Computed values

r²SCAN predicts that 3C-SiC (F-43m) with Sb on 3.7% of the Si sites (1.8×10²¹ cm⁻³) (periodic array of neutral dopants, at the undoped r2SCAN lattice, no spin-orbit coupling) (remark: the same calculation in HSE06 missed its lab check) has a Fermi level above the valence band edge of 2.395 eV, an optical effective mass of the electrons of 0.383 m_e and a unscreened plasma energy of 2.54 eV.

LAK predicts that hexagonal NbSi$_{2}$ (remark: not checked against measurements) has a ballistic conductance per area (across the (0001) plane) of 0.342 ×10¹⁵ S/m², a ballistic conductance per area (across the (10-10) plane) of 0.353 ×10¹⁵ S/m², a ballistic conductance per area (across the (11-20) plane) of 0.368 ×10¹⁵ S/m², a ballistic conductance per area (across the (10-11) plane) of 0.379 ×10¹⁵ S/m² and a ballistic conductance per area (mean over all planes) of 0.371 ×10¹⁵ S/m².

HISS gives a Fe$_{Si}$ center in quartz (SiO$_{2}$) (P3$_{2}$21, trigonal) (total magnetic moment 4 μB for q = 0 and 5 μB for q = -1, metastable configuration at q = -1) (remark: from an extrapolated curve; such barriers missed their lab check, and real ones can be far lower) a classical capture barrier from the configuration-coordinate curves (hole capture at charge -1) of 0.44 eV.

harmonic transition-state theory on r2SCAN+rVV10//rev-vdW-DF2 gives the reaction cyclo[C(CH2CH3)CH2CH2CHCH]* → EtCpH* + H* on Co(0001) (EtCpH: 1-ethylcyclopentadiene) (remark: the same calculation in rev-vdW-DF2 missed its lab check on barriers) a log10 of the forward rate constant in s⁻¹ (200 °C) of 10.6, a log10 of the forward rate constant in s⁻¹ (300 °C) of 11.1, a log10 of the forward rate constant in s⁻¹ (400 °C) of 11.4 and a log10 of the backward rate constant in s⁻¹ (300 °C, per site at unit coverages) of 6.4.

DD-PBE0 on r2SCAN+rVV10 geometries gives orthorhombic Ca$_{2}$TiO$_{4}$ (Pbca, orthorhombic) a calculated band gap of 4.27 eV.

ωB97X-D3(BJ) gives the vapor-phase oxidative addition (OA) step PtCl₂(CO) + SiH₂Cl₂ → PtH(SiHCl₂)Cl₂(CO) (remark: a species has a lower, rearranged form) a reaction entropy at 298 K and 1 bar of -171.8 J/(mol K) and a zero-point contribution to the reaction enthalpy of 5.5 kJ/mol.

transition-state theory on r2SCAN+rVV10 gives the reaction Hf(NMe2)4 → Hf(NMe2)3* + NMe2* (Hf(NMe2)4 = tetrakis(dimethylamido)hafnium) at a full inhibitor layer of methoxytrimethylsilane (bound by SiMe3(OMe) → SiC4H11O* + ½ H2; 2.5 per nm²), less one molecule per cell, on clean Ru(0001) surface (supercell area 1.57 nm², p$_{gas}$ = 10 Pa) (remark: not checked against measurements; from a constrained structure, not a true saddle; the product can fall back, so it assumes a further step that takes 1 s; with estimated vibrations) a log10 of the net rate per site in s⁻¹, ignoring competing reactions (150 °C) of -3.7, a log10 of the net rate per site in s⁻¹, ignoring competing reactions (250 °C) of -5.6 and a log10 of the net rate per site in s⁻¹, ignoring competing reactions (350 °C) of -7.9.

r2SCAN-D4/SMD//B3LYP-D4 gives the aqueous-phase water attack that breaks the Si-N bond of the Si oxynitride model cluster Si(OSiH$_{3}$)$_{2}$(OH)-NHSiH$_{3}$ (3 additional explicit water molecules, pure water, associative mechanism) (remark: this method missed its lab check; in ωB97M-V/SMD it lies below a neighboring minimum, so is no barrier from that side) a Gibbs energy of the second transition state relative to the separated reactants (H transfer, 25 °C) of 65.3 kJ/mol, a Gibbs energy of the third transition state relative to the separated reactants (H transfer, 25 °C) of 61.9 kJ/mol and a Gibbs energy of the fourth transition state relative to the separated reactants (Si-N breaks, 25 °C) of 19.4 kJ/mol.

transition-state theory on rev-vdW-DF2//r2SCAN+rVV10 gives the reaction Si3H8(g) → Si2H5* + SiH3* (dissociative adsorption) at the two atoms of one dimer (bare Ge and bare Ge) on otherwise H-terminated Si(001)-(2×1) (2.36 nm² slab cell) (remark: r2SCAN+rVV10 missed its lab check on barriers) a log10 of the rate constant of crossing the barrier in s⁻¹ (from the adsorbed state, 800 °C) of 9.3 and a log10 of the rate constant of crossing the barrier in s⁻¹ (from the adsorbed state, 1000 °C) of 9.7.

r²SCAN predicts that an In atom (bonded to 5 O at 2.07 to 2.26 Å) in amorphous oxide with a metal composition of In:Ga:Zn = 3:1:1 (quenched sample no. 2, free of defects) (remark: such values missed their lab check, which had only other elements; a learned potential made the glass) has a quadrupole coupling C_Q of ¹¹⁵In of -154 MHz and a field-gradient asymmetry η of 0.66.

RPBE//rev-vdW-DF2 predicts that the reaction WO2Cl2* + H* → WO2Cl* + HCl* on W(110) (remark: a pose with a barely broken bond is lower; probably too high; no saddle, and the path may rise further) has an energy of the proposed path's top above the separately adsorbed reactants of 1.85 eV.

r2SCAN with HSE06 band edges predicts that Ce on In's site in ZnInGaO4 (R3m) (remark: a further charge may be stable; not checked against measurements) has a highest stable charge of 1 e and a lowest stable charge of 0.00 e.

HSE06-D3(BJ)//r2SCAN+rVV10 gives the reaction P(SiH3)3(g) + Cl* → P(SiH3)2* + SiH3Cl(g) (exchange with a surface group; the two bonds swap partners) at a surface Si atom on (111)-oriented Si surface capped with Cl atoms (periodic cell with a 1.15 nm² cross section) (remark: not checked against measurements) an adsorption energy before reaction (negative if bound) of -0.44 eV, a reaction energy (from the separated reactants to the separated products) of 0.42 eV, a reaction energy (from the separated reactants to the adsorbed products, before desorption) of 0.10 eV and a desorption energy of the gaseous product of 0.32 eV.

RPBE//rev-vdW-DF2 gives the dissociation of adsorbed AlH$_{2}$F into adsorbed AlHF and H on the Al/Ir-terminated IrAl(110) surface (remark: this method puts whole depositions too far uphill; a bond is so stretched that an adsorbate may be little more than its pieces) a reaction energy (each species adsorbed separately) of -0.25 eV.

HSEsol gives the Mg$_{Al}$-Si$_{Al}$ associate in wurtzite AlN (P6$_{3}$mc, hexagonal) (ground-state configuration in each charge state) (remark: not checked against measurements) a lowest principal value of the elastic dipole (positive if it expands the crystal) (charge +1, Fermi level at the valence band top) of 0.3 eV, a middle principal value of the elastic dipole (positive if it expands the crystal) (charge +1, Fermi level at the valence band top) of 1.8 eV and a highest principal value of the elastic dipole (positive if it expands the crystal) (charge +1, Fermi level at the valence band top) of 4.1 eV.

harmonic transition-state theory on rev-vdW-DF2 predicts that H scission step BHOC(CH$_{3}$)(CHC(CH$_{3}$)(O))* → BOC(CH$_{3}$)(CHC(CH$_{3}$)(O))* + H* on the (211) facet of Rh (remark: this method missed its lab check on barriers; a bond is so stretched that an adsorbate may be little more than its pieces) has a log10 of the forward rate constant in s⁻¹ (200 °C) of 12.8, a log10 of the forward rate constant in s⁻¹ (300 °C) of 12.8 and a log10 of the forward rate constant in s⁻¹ (400 °C) of 12.8.

HSE06-D3(BJ)//r2SCAN+rVV10 with a ωB97M-V cluster correction predicts that the etch step (*N)SiF3 + MeOH(g) → *NH + SiF3(OCH3)(g) (MeOH breaking the last Si-N back bond; once the site has reacted with 2 HF; the site also has a dative bond) on β-Si$_{3}$N$_{4}$(0001) slab capped with 6.0 NH$_{2}$/nm² and 6.0 NH/nm² (periodic slab with a lateral area of 1.50 nm²) (remark: not checked against measurements; the reference surface relaxed to a lower form) has an adsorption energy before reaction (negative if bound) of -0.55 eV, a reaction energy (from the separated reactants to the separated products) of -0.22 eV, a reaction energy (from the separated reactants to the adsorbed products, before desorption) of -1.02 eV and a desorption energy of the gaseous product of 0.80 eV.

r2SCAN+rVV10 predicts that polar orthorhombic Hf$_{0.5}$Zr$_{0.5}$O$_{2}$ (space group 29) with a cation-site Ge fraction of 6.25% (biaxially strained (+1%) (111) film, single Hf$_{15}$Zr$_{15}$Ge$_{2}$O$_{64}$ SQS, coherent polarization reversal, O-crossing path through Pbcm (cation planes traversed)) (remark: not checked against measurements) has a switching barrier of 179.7 meV per formula unit, an energy of the reversed state relative to the start, with the dopants left in place of 4.4 meV per formula unit, a spontaneous polarization (half the charge switched along c) of 79.2 μC/cm² and a spontaneous polarization (normal to the film) of 45.7 μC/cm².

scalar-relativistic r2SCAN predicts that an isolated pair of neutral Se and Sr atoms (lowest electronic state found, spin-unrestricted) has an expectation value of S² (0.7 Å apart) of 2.00, an expectation value of S² (0.8 Å apart) of 2.00, an expectation value of S² (0.9 Å apart) of 2.00, an expectation value of S² (1 Å apart) of 2.00, an expectation value of S² (1.1 Å apart) of 2.00 and an expectation value of S² (1.2 Å apart) of 2.00.

rev-vdW-DF2 gives the bond scission of adsorbed SiI$_{4}$ that gives SiI$_{3}$* and I* on molybdenum (321) (remark: this method missed its lab check; it probably has a faster way to split; no saddle, as the path falls straight to the products; a reactant or product has no intact minimum; further bonds break past the saddle) an energy of the proposed path's top relative to the gas-phase reactant of -5.27 eV.

r2SCAN-D4/SMD//B3LYP-D4 gives B-O bond breaking by HF(aq) plus H$_{3}$O⁺(aq) in B$_{2}$O$_{3}$ modeled as a B(OH)$_{2}$-OB(OH)$_{2}$ cluster (3 additional explicit water molecules, 1 M preassociated etchant, associative pathway) (remark: this method missed its lab check; in ωB97M-V/SMD it lies below a neighboring minimum, so is no barrier from that side) a Gibbs energy of the second transition state relative to the separated reactants (2 H transfers, 25 °C) of 14.8 kJ/mol.

r2SCAN ΔSCF predicts that the P$_{N}$-F$_{i}$ associate in alpha-GaN (charge -1, atom: Ga with 3 N at 1.94 Å and 1 P at 2.15 Å, 2.2 Å from the defect) (remark: such values missed their lab check, which had only other elements) has a core-level Ga 2p binding-energy shift (relative to the perfect crystal) of -0.57 eV, an initial-state part of the Ga 2p shift (relative to the perfect crystal) of -0.30 eV and a final-state (screening) part of the Ga 2p shift (relative to the perfect crystal) of -0.27 eV.

HSE06 on r2SCAN+rVV10 geometries predicts that Pca2₁ ZrO$_{2}$ with 6.25% Y on cation sites, compensated by vacancies on 1.56% of O sites (biaxially strained (-2%) (001) film, single Zr$_{30}$Y$_{2}$O$_{63}$ SQS, coherent polarization reversal, O-crossing path through Pbcm (cation planes traversed)) has a calculated band gap (at the transition state) of 4.44 eV.

ωB97M-V//ωB97X-D3(BJ) gives gaseous AlCpMe2 (name: (cyclopentadienyl)dimethylaluminium) a C 2p share of the orbital emptied by vertical ionization of 91 %, a C 2s share of the orbital emptied by vertical ionization of 4 % and a root-mean-square radius of the orbital emptied by vertical ionization of 2.3 Å.